DFT results

Within DFT-HSE06, germanium at the aluminum position (next to 6 Al and 8 Ni) in tetragonal PtNi₂CuAl₄ (P4mm, #99) (on 1 of 16 sublattice sites) (remark: doubtful: it includes the strain energy of another functional's geometry) is found to have a substitutional energy of 1.02 eV.
Within DFT-r2SCAN, titanium at the cobalt position in hexagonal Co₃Si (P6₃/mmc, #194) (on 1 of 18 sublattice sites) is found to have a substitutional energy of -1.04 eV.
Pb substituting for Sb in InSbTe2 (P4/mmm) (1 in 8) was studied in rev-vdW-DF2 (remark: doubtful: it includes the strain energy of another functional's geometry), where its substitutional energy equals -0.40 eV.
Within MS-B86bl, tin at the indium position in tetragonal NiCu₂In (P4/mmm, #123) (on 1 of 8 sublattice sites) (remark: doubtful: it includes the strain energy of another functional's geometry) is found to have a substitutional energy of -0.24 eV.
Titanium at the hafnium position in tetragonal ScHfN₂ (P4/mmm, #123) (on 1 of 8 sublattice sites) was studied in r2SCAN+SOC (remark: doubtful: it includes the strain energy of another functional's geometry), where its substitutional energy equals 0.26 eV.
Within AM05, tungsten at the scandium position in CsCl-type ScCo (on 1 of 16 sublattice sites) (remark: doubtful: it includes the strain energy of another functional's geometry) is found to have a substitutional energy of 0.94 eV.
Ca substituting for Ba (next to 8 As and 6 Pd) in Ba2Pd3As3 (Immm) (1 in 8) was studied in PET-MAD-S 1.6 (machine-learned potential), where its substitutional energy equals 0.30 eV.
Copper at the gold position in tetragonal La₂AuGa₇ (P4̄m2, #115) (on 1 of 4 sublattice sites) was studied in DFT-PBEsol, where its substitutional energy equals 0.57 eV.
Within DFT-HSE06, cadmium at the indium position in hexagonal InSn (P6̄m2, #187) (on 1 of 18 sublattice sites) is found to have a substitutional energy of 0.13 eV.
Within DFT (LDA), mercury at the copper position in tetragonal CuIn₃As₂Te₂ (P4̄m2, #115) (on 1 of 4 sublattice sites) (remark: doubtful: it includes the strain energy of another functional's geometry) is found to have a substitutional energy of 0.22 eV.
Within DFT (LDA), chlorine at the selenium position (next to 1 In and 3 Sn) in rhombohedral In₃Sn₃Se₈ (R3̄m, #166) (on 1 of 16 sublattice sites) (remark: doubtful: it includes the strain energy of another functional's geometry) is found to have a substitutional energy of -1.45 eV.
Within DFT-HSE06, oxygen at the nitrogen position (site 1 of 3) in hexagonal ZrNb₂N₃ (P6̄m2, #187) (on 1 of 24 sublattice sites) is found to have a substitutional energy of -1.16 eV.
Beryllium at the cadmium position in chalcopyrite cadmium silicon diarsenide (I4̄2d, #122) (on 1 of 8 sublattice sites) was studied in DFT-PBEsol, where its substitutional energy equals 0.20 eV.
Within DFT-PBEsol, iodine at the selenium position (site 3 of 3) in enargite-type copper selenophosphate (on 1 of 16 sublattice sites) is found to have a substitutional energy of 0.60 eV.
Within DFT-r2SCAN, nickel at the indium position (site 1 of 2) in cubic indium sesquioxide (on 1 of 16 sublattice sites) (remark: doubtful) is found to have a substitutional energy of 3.26 eV.
W substituting for Re (site 2 of 3) in Cs4Re6Se13 (C2/c) (1 in 12) was studied in DFT-HSE06 (remark: doubtful: it includes the strain energy of another functional's geometry), where its substitutional energy equals 0.51 eV.